Ta4NbWC3 (P3m1) / PBEsol / lowest zone-center optical phonon frequency (negative if imaginary) 59.75 cm⁻¹ / ρ_ph(300 K) in the ab plane 18.45 μΩ-cm / ρ_c (phonon-limited, 300 K) 14.25 μΩ-cm / electron-phonon interaction constant lambda 0.238 / mean free path of electrons at 300 K 12.80 nm
AgLi2PS4 (I-42m) / PBEsol / lowest zone-center optical phonon frequency (negative if imaginary) 50.03 cm⁻¹
HfTa2Ru3 (P4/mmm) / MACE-MPA-0 (machine-learned potential) / lowest zone-center optical phonon frequency (negative if imaginary) 56.58 cm⁻¹
B1 InN, -0.8% biaxial strain in the (110) plane / optB88-vdW / lowest zone-center optical phonon frequency (negative if imaginary) 239.3 cm⁻¹
MgCu2Sn (P4/mmm) / PBEsol / lowest zone-center optical phonon frequency (negative if imaginary) 59.06 cm⁻¹
InPb (P4/mmm) / PBEsol / lowest zone-center optical phonon frequency (negative if imaginary) 54.05 cm⁻¹
Mg2Pd3Sb (P-3m1) / PBEsol / lowest zone-center optical phonon frequency (negative if imaginary) 73.05 cm⁻¹ / ρ_ph(300 K) in the ab plane 18.63 μΩ-cm / ρ_c (phonon-limited, 300 K) 17.40 μΩ-cm / electron-phonon interaction constant lambda 0.482 / mean free path of electrons at 300 K 7.324 nm
CdSc3Ag2 (P4/mmm) / PBEsol / lowest zone-center optical phonon frequency (negative if imaginary) 76.71 cm⁻¹
AuCuZnAl (F-43m) / PET-OMat-S (machine-learned potential) / lowest zone-center optical phonon frequency (negative if imaginary) 95.23 cm⁻¹
HfSe2 (R-3m), at 0.5 GPa / r2SCAN+D3(BJ) / lowest zone-center optical phonon frequency (negative if imaginary) 105.2 cm⁻¹ / Tr(κ_L)/3 at 300 K 8.932 W/m-K / κ_lat ⊥ c at 300 K 12.19 W/m-K / lattice thermal conductivity parallel to c (300 K) 2.426 W/m-K / average lattice thermal conductivity of the isotopically pure crystal at 300 K 9.015 W/m-K
LiLu2RuO6 (P2_1/c), -0.8% uniaxial strain along [010] / PBEsol / lowest zone-center optical phonon frequency (negative if imaginary) 56.17 cm⁻¹
BSi2P (I-42d), at 6 GPa / PBEsol+D3 / lowest zone-center optical phonon frequency (negative if imaginary) 184.5 cm⁻¹
In2Ga3BN6 (Pmm2) / PBEsol / lowest zone-center optical phonon frequency (negative if imaginary) -244.5 cm⁻¹
Zr3S2Te4 (P3m1) / rVV10 / lowest zone-center optical phonon frequency (negative if imaginary) 19.34 cm⁻¹
RbLaIn2Br6 (R3) / r²SCAN / lowest zone-center optical phonon frequency (negative if imaginary) 31.69 cm⁻¹ / average high-frequency dielectric constant 3.404 / directionally averaged long-wavelength refractive index 1.845 / refractive index difference n_e − n_o -0.035
Zr2SnS5Se (P3m1) / rVV10 / lowest zone-center optical phonon frequency (negative if imaginary) 23.57 cm⁻¹
CsCl-type RhIn (Pm-3m), -0.8% biaxial strain in the (110) plane / LDA / lowest zone-center optical phonon frequency (negative if imaginary) 178.9 cm⁻¹
VCo3Zn2 (P4/mmm) / r²SCAN / lowest zone-center optical phonon frequency (negative if imaginary) 136.8 cm⁻¹
InSn (P4/mmm), -2% uniaxial strain along [100] / PBEsol (remark: doubtful: the k-mesh, or the interpolation on it, may be too coarse) / lowest zone-center optical phonon frequency (negative if imaginary) 19.17 cm⁻¹
TiV2CN2 (I4mm) / PBEsol / lowest zone-center optical phonon frequency (negative if imaginary) 195.5 cm⁻¹
In5GaP4Sb2 (C222), +1% uniaxial strain along [010], other dimensions held / PBEsol / lowest zone-center optical phonon frequency (negative if imaginary) 43.43 cm⁻¹
WMo2Ta (P4/mmm) / LDA / lowest zone-center optical phonon frequency (negative if imaginary) 115.9 cm⁻¹
CaZnSi2 (R-3m) / PBEsol / lowest zone-center optical phonon frequency (negative if imaginary) 61.92 cm⁻¹
TiZrV2Si2 (I4mm) / r²SCAN / lowest zone-center optical phonon frequency (negative if imaginary) 162.7 cm⁻¹